With HSE06 hybrid DFT, we obtain for an antimony-for-silicon substitution in Zr2Ge3SiN8 [R3m] (1 in 4) (remark: doubtful: it includes the strain energy of another functional's geometry) a substitution energy of 3.87 eV.
With r2SCAN+rVV10, we obtain for Sb substituting for Fe in Fe2O3 [R-3c] (1 in 16) (remark: doubtful: the cells may be in different spin or electronic states, so their differences needn't come from the stated change) a substitution energy of -0.32 eV.